DFT results

Q: What does DFT (r2SCAN) give for the Fe-Co compound Fe$_3$Co$_5$ (space group Amm2, no. 38)?
A: The resistivity times mean free path along worst axis is 8.48 ×10⁻¹⁶ Ω m² and the spin polarisation of current is 69 %.